Simulation summary

[PET-OMat-S (machine-learned potential)] CrNbCN in R3m: volume = 10.1 Å³ per atom
[rVV10] iron selenide (FeSe) in P4/nmm, #129, on the lattice of FeTe (remark: without LO-TO splitting): highest zone-center phonon = 322 cm⁻¹
[HSE06@PBE] ordered MoSe0.75Te1.25 in P3m1, #156: calculated band gap = 0.52 eV
[DFT (LDA)] WNbSe2Te2 in P3m1, +0.8% biaxial strain in the (0001) plane (remark: doubtful): density of states within about 0.4 eV of the Fermi level = 0.477 states/eV per atom